DFT results

Q: What does PBEsol give for rhombohedral potassium yttrium sulfide (KYS2) (space group R-3m) (biaxially strained by +2% in the (11-20) plane, cell otherwise fixed)?
A: The calculated lowest direct bandgap is 2.881 eV.

Task: estimate the HSE06 result for rhombohedral rubidium sodium bismuth bromide (RbNa2BiBr6) (space group R3).
Answer: calculated electronic band gap 4.5 eV

Task: estimate the vdW-DF-cx result for orthorhombic zinc silicide (ZnSi) (space group Pnma).
Answer: mean atomic volume 16 Å³/atom

Q: What does HSE06 give for cubic magnesium hafnium oxide (Mg2HfO4) (space group Fd-3m) (at 16 GPa)?
A: The calculated lowest direct bandgap is 6.837 eV.

Q: What does r2SCAN give for cubic Rh-Zn-Al compound Rh2ZnAl (space group Fm-3m)?
A: The mass density is 9.371 g/cm³, the ⟨d_NN⟩ is 2.579 Å, the a-axis lattice constant is 5.957 Å and the average of the 8 shortest interatomic distances from the Rh site is 2.579 Å.

Q: What does PET-MAD-S 1.6 (machine-learned potential) give for Cs2KLa3Te6 (space group C2/m)?
A: The E_form is -1.8 eV atom⁻¹.

Task: estimate the AM05 result for Hf2ZrNbN4 (space group P3m1).
Answer: electronic density of states near the Fermi level (within about 0.2 eV) 0.351 states/eV per atom

Q: What does PET-OMAD-S (machine-learned potential) give for Sr2CuO3 (space group Immm) (-2% biaxial strain in the (010) plane)?
A: The minimum optical phonon frequency ω_min at the Γ point (imaginary modes negative) is 122.0 1/cm.